{"compound": "4H-SiC", "space_group": "P63mc", "system": "Os on Si's site, 4H polytype, charge +1, spin 1/2, on the quasi-cubic site of Si, about Cs symmetry, nucleus: C with 3 Si at 1.90 to 1.91 Å and 1 Os at 1.98 Å, 1.98 Å from the atom with the most spin, mean of 3 alike", "method": "r2SCAN on HSE06 geometries", "remark": "in a test radical the isotropic part was over 25% off the all-electron value", "A_iso(¹³C) [MHz]": -4.71, "axial component b of the carbon-13 hyperfine tensor (A∥ = a + 2b) [MHz]": 3.68}
{"compound": "cubic diamond (carbon)", "system": "substitutional iron impurity, charge -1, spin 1/2, about C3v symmetry, nucleus: C with 3 C at 1.49 to 1.52 Å and 1 Fe at 1.75 Å, 1.75 Å from the atom with the most spin, mean of 3 alike", "method": "HSE06", "A_iso(¹³C) [MHz]": -16.8, "axial component b of the carbon-13 hyperfine tensor (A∥ = a + 2b) [MHz]": 0.84, "atomic spin population (Voronoi partitioning) [electrons]": -0.001, "s-projected spin magnetization within the atom's PAW sphere [electrons]": -0.003, "l = 1 component of the spin population in the atom's PAW sphere [electrons]": -0.013}